We ran HSE06+D3 on Nb2O5 (P-1) (at 4 GPa) and found that its lattice parameter along the a axis is 3.699 Å, its b lattice parameter is 4.850 Å, its cell parameter along the c axis is 5.437 Å, its ρ_calc is 5.221 g cm⁻³, its mean nearest-neighbour (NN) spacing is 1.886 Å and its shortest center-to-vertex distance in the O coordination polyhedron is 1.860 Å. As measured, Nb2O5 (phase not stated) at ambient pressure has a density of 4.47 g/cm³.
We ran DFT (PBEsol) on Ca3Hg2As4 (C2/m) and found that its Debye temperature from elastic constants is 237.9 K.
We ran PET-MAD-S 1.6 (machine-learned potential) on K2Li4Ac2BiSb3 (Cm) (remark: without LO-TO splitting) and found that its highest optical phonon frequency at Γ is 342 cm^-1.
We ran DFT (PBEsol) on AgCuAl4 (C2/m) and found that its bulk modulus is 101 GPa.